First-principles data

## Ba(BH4)Br [R3m]
r2SCAN results
largest longitudinal piezoelectric stress coefficient e: 0.26 C/m²
largest longitudinal piezoelectric strain coefficient d: 20.0 pC/N
largest longitudinal piezoelectric voltage coefficient g: 278.3 mV m/N
largest piezoelectric shear coefficient of any cut: 19.8 pC/N
hydrostatic piezoelectric coefficient: 10.8 pC/N
largest coupling k² of a plate's longitudinal thickness vibration: 4.3 %